First-principles data

At the BEEF-vdW level, Hg5Se4Te (space group R3m) shows a volume of 33 Å³/atom.